BaSrLi$_{2}$S$_{2}$F$_{2}$ [No. 99]
functional: vdW-DF2
remark: without LO-TO splitting
highest optical phonon frequency at Γ: 429 cm⁻¹

sodium gallium tungsten oxide NaGaW$_{2}$O$_{8}$ [No. 164]
functional: PET-OMAD-S (machine-learned potential)
remark: without LO-TO splitting
highest optical phonon frequency at Γ: 1006 cm⁻¹

intermetallic InSnBi [No. 107]
functional: GGA-PBEsol
remark: without LO-TO splitting
highest optical phonon frequency at Γ: 100 cm⁻¹

Hg$_{2}$MgSeTe$_{2}$ [No. 156]
functional: PET-OMat-S (machine-learned potential)
remark: without LO-TO splitting
highest optical phonon frequency at Γ: 228 cm⁻¹

Cd2HgS2Se [Imm2]
functional: PET-MAD-S 1.6 (machine-learned potential)
remark: without LO-TO splitting
highest optical phonon frequency at Γ: 275 cm⁻¹

intermetallic FePt$_{3}$Ni$_{2}$ [No. 65]
functional: SevenNet-0 (machine-learned potential)
remark: without LO-TO splitting
highest optical phonon frequency at Γ: 204 cm⁻¹

B1 tantalum(IV) carbide
functional: BLYP
remark: without LO-TO splitting
highest optical phonon frequency at Γ: 498 cm⁻¹

ordered Sn$_{0.5}$Si$_{2.5}$N$_{4}$ [No. 82]
functional: PET-OMAD-S (machine-learned potential)
remark: without LO-TO splitting
highest optical phonon frequency at Γ: 968 cm⁻¹